When a two-dimensional (2D) nanosheet of InBr3 (indium bromide) (C2/m) (1L) is calculated with PBEsol+D3, the E_vac − E_CBM is 4.25 eV.
When a (010) slab of AgCd2GaSe4 (silver cadmium gallium selenide) (Cm) (thickness t = 10.4 Å) is calculated with DFT-r2SCAN, the E_vac − E_CBM is 4.31 eV.
When a two-dimensional (2D) nanosheet of Te2O3F2 (P-1) (1L) is calculated with r²SCAN+D3(BJ), the E_vac − E_CBM is 3.52 eV.
When the (010) surface of Y2Zr2O7 (C2/m) (9.4 Å film) is calculated with DFT (LDA), the E_vac − E_CBM is 2.50 eV.
We ran DFT-HSE06 on a (010) slab of InGa2P2Sb (Imm2) (thickness t = 10.3 Å) and found that its E_vac − E_CBM is 4.00 eV.
When a (100) slab of Ba4SbTe2Br (I4/mmm) (thickness t = 13.8 Å) is calculated with SCAN, the E_vac − E_CBM is 2.38 eV.
We ran BEEF-vdW on the (010) surface of MgCd2S3 (Immm) (10.7 Å film) and found that its E_vac − E_CBM is 4.46 eV.
When a two-dimensional (2D) nanosheet of CaTlTeI (R3m) (2L) is calculated with SCAN+rVV10 (remark: doubtful), the E_vac − E_CBM is 5.21 eV.